Computed values

Calculations on alpha-NaOH (Cmcm) (+1.5% biaxial strain in the (001) plane) with GGA-PBEsol yield an energy relative to the unstrained structure of 0.773 meV per atom and an average in-plane stress (tensile positive) of 0.948 GPa.
With MACE-MPA-0 (machine-learned potential), we obtain for Mg2Zn3O5 (Imm2) (-1% uniaxial strain along [100]) an energy relative to the unstrained structure of 0.493 meV per atom and a σ_uniaxial (tensile > 0) of -1.289 GPa.
With GGA-PBE, we obtain for SrBaHf2O6 (P4/mmm) (+1.6% biaxial strain in the (110) plane) an energy relative to the unstrained structure of 6.856 meV per atom and an average in-plane stress (tensile positive) of 4.817 GPa.
Calculations on LaMn2Si2 (I4/mmm) (+1.5% biaxial strain in the (001) plane) with PET-OMat-S (machine-learned potential) yield an energy relative to the unstrained structure of 3.571 meV per atom and an average in-plane stress (tensile positive) of 2.245 GPa.
Calculations on CsAuTe (Pmma) (-3.6% biaxial strain in the (001) plane, other dimensions held) with GGA-PBEsol yield an energy relative to the unstrained structure of 12.21 meV per atom and an average in-plane stress (tensile positive) of -1.566 GPa.
Calculations on Pb2NbTiO6 (P4/mmm) (+3% uniaxial strain along [110]) with MACE-MPA-0 (machine-learned potential) yield an energy relative to the unstrained structure of 6.171 meV per atom and a σ_uniaxial (tensile > 0) of 5.016 GPa.
Calculations on GaAl2PAs2 (I-4m2) (+3% biaxial strain in the (001) plane) with PET-OMAD-S (machine-learned potential) yield an energy relative to the unstrained structure of 12.05 meV per atom and an average in-plane stress (tensile positive) of 2.866 GPa.
With GGA-PBEsol, we obtain for BaB6 (Pm-3m) (-2.4% biaxial strain in the (110) plane) an energy relative to the unstrained structure of 15.28 meV per atom and an average in-plane stress (tensile positive) of -9.626 GPa.
Calculations on R8 Si (R-3) (+0.5% uniaxial strain along [0001]) with r²SCAN yield an energy relative to the unstrained structure of 0.186 meV per atom and a σ_uniaxial (tensile > 0) of 0.673 GPa.
Calculations on 2H-GaSb (-2% biaxial strain in the (10-10) plane) with GGA-PBEsol yield an energy relative to the unstrained structure of 8.071 meV per atom and an average in-plane stress (tensile positive) of -2.280 GPa.
With GGA-PBEsol, we obtain for NaBaTiBiO6 (F-43m) (+1% uniaxial strain along [001]) an energy relative to the unstrained structure of 0.968 meV per atom and a σ_uniaxial (tensile > 0) of 2.496 GPa.
Calculations on TaNbV3Mn (R3m) (-1% biaxial strain in the (0001) plane) with PET-MAD-S 1.6 (machine-learned potential) yield an energy relative to the unstrained structure of 2.577 meV per atom and an average in-plane stress (tensile positive) of -2.810 GPa.
Calculations on MgSnO3 (R32) (+2.4% uniaxial strain along [11-20]) with PET-OMat-S (machine-learned potential) yield an energy relative to the unstrained structure of 4.084 meV per atom and a σ_uniaxial (tensile > 0) of 4.694 GPa.
With PBE+D3(BJ), we obtain for BiTeCl (P63mc) (+4.5% biaxial strain in the (0001) plane) an energy relative to the unstrained structure of 18.61 meV per atom and an average in-plane stress (tensile positive) of 1.948 GPa.
With rev-vdW-DF2, we obtain for Sn2Ge2SeS2Te (Pm) (-1.6% uniaxial strain along [001]) an energy relative to the unstrained structure of 1.003 meV per atom and a σ_uniaxial (tensile > 0) of -0.722 GPa.
Calculations on a 2D slab of ZrSnN2Cl2 (-1% biaxial strain in its plane) with GGA-PBEsol yield an energy relative to the unstrained structure of 2.586 meV per atom and an average in-plane stress (tensile positive) of -2.094 N/m.
With MACE-MPA-0 (machine-learned potential), we obtain for PbCl2-type YbH2 (-2% uniaxial strain along [100]) an energy relative to the unstrained structure of 1.197 meV per atom and a σ_uniaxial (tensile > 0) of -1.648 GPa.
With GGA-PBEsol, we obtain for Ba4Ti3O10 (Cmce) (+2.4% uniaxial strain along [010]) an energy relative to the unstrained structure of 4.451 meV per atom and a σ_uniaxial (tensile > 0) of 4.489 GPa.
With SevenNet-l3i5 (machine-learned potential), we obtain for Ba2ScTaO6 (P4/mmm) (+1.5% uniaxial strain along [100]) an energy relative to the unstrained structure of 2.401 meV per atom and a σ_uniaxial (tensile > 0) of 3.477 GPa.
Calculations on In6WO12 (R-3) (-0.5% uniaxial strain along [1-100]) with SevenNet-l3i5+D3(BJ) (machine-learned potential) yield an energy relative to the unstrained structure of 0.137 meV per atom and a σ_uniaxial (tensile > 0) of -0.689 GPa.
With PET-OMAD-S (machine-learned potential), we obtain for In2Ga2As3P (P3m1) (+2% biaxial strain in the (10-10) plane) an energy relative to the unstrained structure of 7.148 meV per atom and an average in-plane stress (tensile positive) of 2.256 GPa.
With SevenNet-0 (machine-learned potential), we obtain for RuCo2NiSi8 (C2/m) (+1% biaxial strain in the (010) plane) an energy relative to the unstrained structure of 0.516 meV per atom and an average in-plane stress (tensile positive) of 0.534 GPa.
Calculations on Fe3Ni2 (P4/mmm) (-2.4% biaxial strain in the (001) plane) with EAM (force field) yield an energy relative to the unstrained structure of 4.912 meV per atom and an average in-plane stress (tensile positive) of -3.469 GPa.
With SevenNet-0+D3(BJ) (machine-learned potential), we obtain for HgZn2O3 (R3) (+1.2% biaxial strain in the (0001) plane) an energy relative to the unstrained structure of 1.747 meV per atom and an average in-plane stress (tensile positive) of 1.662 GPa.